DFT results

HSE06 gives orthorhombic ordered ZnS0.25Te0.75 (Amm2, No. 38) a calculated largest spacing between adjacent energy levels near the Fermi level of 1.406 eV and a calculated HOMO-LUMO energy gap ΔEHL of 1.406 eV. HISS predicts that Ba on the Sr site (Ba_Sr) in monoclinic SrBi2O4 (C2/m, No. 12) (1-in-4 replacement) has a calculated largest spacing between adjacent energy levels near the Fermi level of 4.247 eV and a calculated HOMO-LUMO energy gap ΔEHL of 4.247 eV. r2SCAN+rVV10 gives the (0001) surface of Ni6Zn8Ga (R-3) (9.7 Å film) an electron work function of 4.28 eV. BEEF-vdW predicts that a neutral missing Mn atom (V_Mn) in tetragonal Cu2MnSiS4 (I-42m, No. 121) (pure-element reservoirs, 32-atom supercell) (remark: doubtful: it includes the strain energy of another functional's geometry) has a formation enthalpy of 1.62 eV. HSE12 gives a tetragonal Co4Ga3Ge(110) slab (P4/mmm, No. 123) (4.0 Å thick film) (remark: doubtful) an electron work function of 4.33 eV. r2SCAN predicts that a rhombohedral Ti2Ru3Sb2(11-20) slab (R3m, No. 160) (6.5 Å thick film) has an electron work function of 4.19 eV. r2SCAN predicts that a neutral Hf antisite on the Cr site (Hf_Cr) in trigonal Hf4Cr2CN5 (P-3m1, No. 164) (calculated in a cell of 48 atoms) has a DOS within ~0.4 eV of EF of 0.292 states/eV per atom, a spin polarization around the Fermi energy of 8.15 %, a cell spin magnetic moment of 18.7 μ_B and a maximum local spin moment of 2.638 μ_B. r2SCAN predicts that Ba substituting for Ti in tetragonal SrTiO3 (I4/mcm) (1 in 8) has a cell spin magnetic moment of 2 μ_B and a maximum local spin moment of 0.299 μ_B. HSE06 gives a neutral missing Rb atom (V_Rb) in trigonal Rb2NaRhBr6 (P-3m1, No. 164) (calculated in a cell of 30 atoms) a cell spin magnetic moment of 1 μ_B and a maximum local spin moment of 0.237 μ_B. r2SCAN+SOC predicts that Bi substituting for Al in beta1-Cu3Al (Fm-3m) (1 in 8) (remark: doubtful) has a substitution energy of 2.80 eV. PET-OMat-S (machine-learned potential) gives a tetragonal YSc8(110) slab (I4/mmm, No. 139) (20.7 Å thick film) a surface formation energy of 1.00 J m-2. PBEsol+DMFT predicts that an orthorhombic V2FePt3(010) slab (Cmmm, No. 65) (17.0 Å thick film) (remark: not the ground state) has a maximum long-time d-shell magnetic moment in the paramagnetic phase of 2.200 μ_B and a largest instantaneous d-shell magnetic moment of 2.737 μ_B.